Calculated properties

an N dangling bond (backed by two Si) with added H near the interface of Si3N4 on the polar faces of GaN, 2.7 Å into the amorphous Si3N4 from interface 1, the Ga face, (0001), of GaN against Si3N4 by r²SCAN (remark: one site in one model; this method missed its lab check) -> N–H interatomic distance, q = 0 1.024 angstrom, harmonic N-H stretch frequency at charge 0 3275 cm-1, anharmonic N–H stretch-mode frequency at charge state 0 3048 cm-1, harmonic N-D stretch wavenumber at charge state 0 2393 cm-1, anharmonic N-deuterium stretching vibrational frequency in the 0 charge state 2272 cm-1